{"formula": "Hg4MgS4Te", "sg": "Imm2", "xc": "r2SCAN+SOC", "remark": "doubtful: it includes the strain energy of another functional's geometry", "formation energy [eV per atom]": -0.51}
{"formula": "MgTiFe₄", "sg": "No. 216", "xc": "DFT (r2SCAN)", "remark": "doubtful", "formation energy [eV per atom]": -0.03}
{"formula": "HfWCu", "sg": "P4/nmm", "xc": "DFT-PBEsol", "formation energy [eV per atom]": -0.10}
{"formula": "RbScGeBr6", "sg": "P312", "xc": "DFT-PBEsol", "formation energy [eV per atom]": -1.52}
{"formula": "Zr3Sc3Ru2Au4", "sg": "I4/mmm", "xc": "AM05", "formation energy [eV per atom]": -0.63}
{"formula": "ZrVSe₂Te₂", "sg": "No. 10", "xc": "hybrid DFT (HSE06)", "remark": "doubtful: it includes the strain energy of another functional's geometry", "formation energy [eV per atom]": -0.99}
{"formula": "ordered In₀.₅Al₀.₅P₀.₂₅Sb₀.₇₅", "sg": "No. 160", "xc": "GAM", "formation energy [eV per atom]": 0.17}
{"formula": "K₂MgGeS₄", "sg": "No. 121", "xc": "DFT (LDA)", "remark": "doubtful: it includes the strain energy of another functional's geometry", "formation energy [eV per atom]": -1.15}
{"formula": "K₂NaTlI₄", "sg": "No. 10", "xc": "DFT (r2SCAN)", "formation energy [eV per atom]": -1.52}
{"formula": "gallium(II) selenide", "sg": "No. 194", "experiment": "GaSe (phase not stated): formation enthalpy = -38 kcal/mol (298 K)", "xc": "HSE06+D3(BJ)", "remark": "doubtful: it includes the strain energy of another functional's geometry", "formation energy [eV per atom]": -0.31}
{"formula": "ZrTiAg", "sg": "No. 129", "xc": "vdW-DF2", "formation energy [eV per atom]": -0.07}
{"formula": "ordered Rb₀.₈K₀.₂H", "sg": "No. 166", "xc": "DFT (r2SCAN)", "formation energy [eV per atom]": -0.26}
{"formula": "TiW", "sg": "No. 25", "xc": "SCAN", "formation energy [eV per atom]": 0.04}
{"formula": "InGa3AlP5", "sg": "R3m", "xc": "DFT (LDA)", "remark": "doubtful: it includes the strain energy of another functional's geometry", "formation energy [eV per atom]": -0.38}
{"formula": "TiNb₂AlC₂", "sg": "No. 194", "xc": "DFT (r2SCAN)", "formation energy [eV per atom]": -0.80}
{"formula": "Sr2LaNbO6", "sg": "I4/m", "xc": "SevenNet-l3i5 (machine-learned potential)", "formation energy [eV per atom]": -2.95}
{"formula": "HfFe₅", "sg": "No. 65", "xc": "DFT (r2SCAN)", "formation energy [eV per atom]": 0.02}
{"formula": "SrAl₂Ge₂O₈", "sg": "No. 147", "xc": "SevenNet-l3i5 (machine-learned potential)", "formation energy [eV per atom]": -2.47}
{"formula": "TaVW₂", "sg": "No. 44", "xc": "MS2", "formation energy [eV per atom]": -0.07}
{"formula": "Mg₃Zn₃S₄Te₂", "sg": "No. 156", "xc": "DFT-PBEsol", "formation energy [eV per atom]": -0.82}
{"formula": "RbAlSbH", "sg": "No. 160", "xc": "PET-MAD-S 1.6 (machine-learned potential)", "formation energy [eV per atom]": -0.45}
{"formula": "CsPbBr₂Cl", "sg": "No. 36", "xc": "DFT-PBEsol", "formation energy [eV per atom]": -1.46}
{"formula": "Ti3CoPt2Ge3", "sg": "R32", "xc": "hybrid DFT (HSE06)", "formation energy [eV per atom]": -0.72}
{"formula": "Mg₂RhAl₃", "sg": "No. 166", "xc": "DFT (LDA)", "formation energy [eV per atom]": -0.43}